We ran r2SCAN+rVV10 on a (0001)-oriented Cl1 Mg2 N1 surface (No. 166) (remark: may be polar) and found that its surface energy is 1.75 J/m².

We ran r²SCAN on a (1 0 0)-oriented Ag7 Ga8 O16 Tl1 surface (No. 1) and found that its surface energy is 0.92 J/m².

We ran r2SCAN+rVV10 on a (0 1 3)-oriented Ag1 Cs2 Nb1 Se4 surface (No. 70) and found that its surface energy is 0.26 J/m².

We ran r2SCAN+rVV10 on a (10-14)-oriented Ca1 Pb1 Te2 surface (No. 166) and found that its surface energy is 0.39 J/m².